Pca2₁ HfO$_2$, stress-free, uniform polarization reversal through the tetragonal structure; r²SCAN+rVV10 (remark: this method missed its lab check; real films switch at far lower fields); intrinsic E$_c$ from the steepest slope of the path (forward): 19.5 MV/cm; E$_c$,int from the path's maximum slope, backward direction: 19.6 MV/cm
La-doped wurtzite AlN with La on 25% of cation sites, unstressed, one Al$_{36}$La$_{12}$N$_{48}$ SQS, uniform polarity inversion across the flat-layer hexagonal state; DFT-LDA (remark: the same calculation in r2SCAN+rVV10 missed its lab check; real films switch at far lower fields); intrinsic E$_c$ from the steepest slope of the path (forward): 36.0 MV/cm; E$_c$,int from the path's maximum slope, backward direction: 36.0 MV/cm
polar Pca2₁ phase of HfO$_2$ with 3.12 cat.% Ni and compensating vacancies on 1.56% of O sites, fully relaxed, one Hf$_{31}$NiO$_{63}$ SQS, uniform switching through the tetragonal P4_2/nmc structure; DFT (r2SCAN) (remark: the same calculation in r2SCAN+rVV10 missed its lab check; the tetragonal structure is distorted; real films switch at far lower fields); intrinsic E$_c$ from the steepest slope of the path (forward): 25.6 MV/cm; E$_c$,int from the path's maximum slope, backward direction: 13.8 MV/cm
Zn,O-codoped wurtzite GaN with 8.33% of the cation sites occupied by Zn and 8.33% of the anion sites by O, unstressed, one Ga$_{44}$Zn$_4$N$_{44}$O$_4$ SQS, uniform polarity inversion across the flat-layer hexagonal state; DFT (r2SCAN) (remark: the same calculation in r2SCAN+rVV10 missed its lab check; real films switch at far lower fields); intrinsic E$_c$ from the steepest slope of the path (forward): 37.4 MV/cm; E$_c$,int from the path's maximum slope, backward direction: 37.7 MV/cm